Simulation summary

[GGA-PBEsol] Pb2SnNbO6 (P4/mmm): formation energy per atom = -1.8 eV atom⁻¹
[GGA-PBE] AlGaO3 (R32): formation energy per atom = -2.4 eV atom⁻¹